Calculated properties

According to PBE, L12 Al3Sc (space group Pm-3m, #221) has an electronic density of states near the Fermi level (within about 0.2 eV) of 0.323 states/eV per atom and a mean Fermi speed of 7.292 10⁵ m/s.